When the gas-phase proton-transfer reaction W(CH3O)2Cl3 + CH3OH → W(CH3O)3Cl2 + HCl is calculated with ωB97X-D3(BJ), the r(W–Cl) of the reacting bond in the first reactant is 2.26 Å, the MBO(W–Cl) for the reacting bond in the first reactant is 1.16, the W Hirshfeld charge (first reactant) is 0.64 e, the d(H–O) of the reacting bond in the second reactant is 0.96 Å and the Mayer bond order of the reacting H-O bond in the second reactant is 0.98.
When the gas-phase proton-transfer reaction WCl2F3 + HF → WClF4 + HCl is calculated with ωB97X-D3(BJ), the r(W–Cl) of the reacting bond in the first reactant is 2.23 Å, the MBO(W–Cl) for the reacting bond in the first reactant is 1.24, the W Hirshfeld charge (first reactant) is 0.77 e, the d(H–F) of the reacting bond in the second reactant is 0.93 Å and the Mayer bond order of the reacting H-F bond in the second reactant is 0.97.